Q: What does AM05 give for F at the O position in t-ZrO$_{2}$ (1 out of 16) (remark: doubtful: it includes the strain energy of another functional's geometry)?
A: The ΔE$_{sub}$ is 1.61 eV.

Task: estimate the PET-OMat-S (machine-learned potential) result for Ga substituting for Si (site 3 of 5) in Ge3Si5 in P3m1 (1 in 20).
Answer: ΔE$_{sub}$ 0.29 eV

Q: What does SevenNet-l3i5 (machine-learned potential) give for Fe at the Al position in ordered Al$_{0.25}$In$_{0.75}$N in P-43m (1 out of 4)?
A: The ΔE$_{sub}$ is 3.81 eV.

Q: What does PET-OMat-S+D3(BJ) (machine-learned potential) give for Cu at the Zn position (site 1 of 2) in HZn$_{2}$PO$_{5}$ in P-1 (1 out of 8)?
A: The ΔE$_{sub}$ is 2.33 eV.

Q: What does DFT (LDA) give for Cl at the S position (site 1 of 4) in 8H-ZnS in P6$_{3}$mc (1 out of 24) (remark: doubtful: it includes the strain energy of another functional's geometry)?
A: The ΔE$_{sub}$ is 1.85 eV.

Task: estimate the DFT (LDA) result for Hg substituting for Al in NiAl in R-3m (1 in 16) (remark: doubtful: it includes the strain energy of another functional's geometry).
Answer: ΔE$_{sub}$ 1.49 eV

Q: What does DFT-PBE give for Te at the As position (site 2 of 5) in Ga$_{4}$Al$_{2}$As$_{5}$Sb in P3m1 (1 out of 15) (remark: doubtful)?
A: The ΔE$_{sub}$ is 0.76 eV.

Q: What does SevenNet-l3i5 (machine-learned potential) give for P substituting for Se (7-fold site) in Na6ZnSe4 in P63mc (1 in 16)?
A: The ΔE$_{sub}$ is 2.20 eV.

Task: estimate the WC result for Te at the As position in ordered Ga$_{0.5}$Al$_{0.5}$As$_{0.5}$Sb$_{0.5}$ in R3m (1 out of 7) (remark: doubtful: it includes the strain energy of another functional's geometry).
Answer: ΔE$_{sub}$ 0.88 eV

Q: What does PET-OMAD-S (machine-learned potential) give for Mg at the Na position (site 1 of 2) in Na$_{3}$Ag$_{2}$Cl$_{5}$ in C2/m (1 out of 9)?
A: The ΔE$_{sub}$ is 0.59 eV.

Q: What does DFT-PBEsol give for Nb at the Ta position in TaSiC$_{2}$ in P3m1 (1 out of 9)?
A: The ΔE$_{sub}$ is 0.11 eV.

Task: estimate the DFT-PBE result for Ge at the Si position (site 2 of 2) in kyanite (Al$_{2}$SiO$_{5}$) (1 out of 4) (remark: doubtful: it includes the strain energy of another functional's geometry).
Answer: ΔE$_{sub}$ 3.27 eV

Task: estimate the MACE-MPA-0 (machine-learned potential) result for Li at the Ga position in Co$_{3}$Ga in P6$_{3}$/mmc (1 out of 6).
Answer: ΔE$_{sub}$ 1.02 eV

Q: What does PBE+D3 give for S at the N position in In$_{2}$NP in R3m (1 out of 7) (remark: doubtful: it includes the strain energy of another functional's geometry)?
A: The ΔE$_{sub}$ is -2.28 eV.

Task: estimate the vdW-DF-C09 result for N at the C position (site 2 of 3) in Ta$_{3}$NbC$_{3}$ in R3m (1 out of 12) (remark: doubtful: it includes the strain energy of another functional's geometry).
Answer: ΔE$_{sub}$ -1.53 eV

Task: estimate the DFT (r2SCAN) result for Ag at the Au position (next to 1 Au, 4 Cu and 5 In) in Au$_{3}$CuIn$_{2}$ in P4mm (1 out of 12).
Answer: ΔE$_{sub}$ 0.40 eV

Task: estimate the DFT (r2SCAN) result for Fe at the Si position (site 4 of 4) in TiSiC$_{2}$ in P3m1 (1 out of 12).
Answer: ΔE$_{sub}$ 2.86 eV

Task: estimate the DFT (r2SCAN) result for Y at the Zr position (site 1 of 2) in ordered Hf$_{0.25}$Zr$_{0.75}$O$_{2}$ in I-42m (1 out of 12).
Answer: ΔE$_{sub}$ 2.58 eV

Q: What does SevenNet-l3i5 (machine-learned potential) give for Sb at the Sn position (site 1 of 3) in ordered Sn$_{0.5}$Si$_{0.5}$C in P3m1 (1 out of 9)?
A: The ΔE$_{sub}$ is 0.30 eV.

Q: What does PBE+D3(BJ) give for Sb at the Se position in CdI2-type PtSe$_{2}$ (1 out of 18)?
A: The ΔE$_{sub}$ is -0.07 eV.

Task: estimate the DFT-PBE result for Sb at the Si position in fluorite-type NiSi$_{2}$ (1 out of 16).
Answer: ΔE$_{sub}$ 1.72 eV

Task: estimate the DFT (r2SCAN) result for B at the C position (site 3 of 5) in TaSi$_{4}$C$_{5}$ in P3m1 (1 out of 20).
Answer: ΔE$_{sub}$ 1.30 eV

Q: What does DFT-PBE give for Li at the Cd position in CdZn$_{2}$S$_{2}$Se in P3m1 (1 out of 4) (remark: doubtful: it includes the strain energy of another functional's geometry)?
A: The ΔE$_{sub}$ is -0.55 eV.

Task: estimate the DFT (LDA) result for Si substituting for Al (4-fold site) in Al2CS in P3m1 (1 in 18) (remark: doubtful: it includes the strain energy of another functional's geometry).
Answer: ΔE$_{sub}$ 2.33 eV

Task: estimate the DFT (r2SCAN) result for Mg substituting for Al in In2Ga3AlAs6 in P3m1 (1 in 4).
Answer: ΔE$_{sub}$ 0.55 eV

Q: What does PW91 give for Nb substituting for Ta in CrTaO4 in Cmmm (1 in 4) (remark: doubtful: it includes the strain energy of another functional's geometry)?
A: The ΔE$_{sub}$ is 0.68 eV.

Task: estimate the DFT-PBE result for N at the O position (next to 3 Cd and 1 Zn) in ordered Cd$_{0.5}$Zn$_{0.5}$O in R3m (1 out of 14).
Answer: ΔE$_{sub}$ 4.56 eV

Q: What does SevenNet-l3i5 (machine-learned potential) give for Ga at the Sn position in ordered Sn$_{0.25}$Si$_{0.75}$ in P3m1 (1 out of 9)?
A: The ΔE$_{sub}$ is -0.36 eV.

Q: What does MACE-MPA-0 (machine-learned potential) give for Hf at the Ti position (next to 3 S and 3 Se) in Ti$_{3}$SeS$_{2}$ in P-6m2 (1 out of 12)?
A: The ΔE$_{sub}$ is 0.12 eV.

Task: estimate the PET-MAD-S 1.6 (machine-learned potential) result for Ca substituting for Sr in SrGe2 in P-3m1 (1 in 9).
Answer: ΔE$_{sub}$ 0.15 eV

Task: estimate the DFT (r2SCAN) result for S substituting for C (next to 2 Mo, 3 Ta and 1 W) in Ta2WMoC4 in C2 (1 in 12).
Answer: ΔE$_{sub}$ -1.11 eV

Q: What does PBE+D3(BJ) give for S at the Sb position in GaSb-I (1 out of 16) (remark: doubtful: it includes the strain energy of another functional's geometry)?
A: The ΔE$_{sub}$ is -0.26 eV.